First-principles data

According to HSE03, FePb2TaO6 in Fm-3m (remark: not the ground state) has a magnetic moment of 0.50 μB/atom.

According to DFT (PBE), NaCrO2 (sodium chromite) in C2/m (+3% strain along the [001] axis, no transverse cell relaxation) has a magnetic moment of 0.00 μB/atom.

Measurements on EuS (Fm-3m) find a saturation moment per atom of 3.44 μB (NaCl type, 0 K). According to TPSS, rock-salt EuS in Fm-3m has a magnetic moment of 3.47 μB/atom.

At the AM05 level, IrCo in R-3m (remark: not the ground state) shows a magnetic moment of 0.72 μB/atom.